DFT results

Ba₅SrO₆ in C2/m
functional: r²SCAN+rVV10
bulk modulus: 81 GPa

ordered HgSn₀.₅Si₀.₅P₂ in I4̄
functional: r²SCANh
computed band gap: 1.29 eV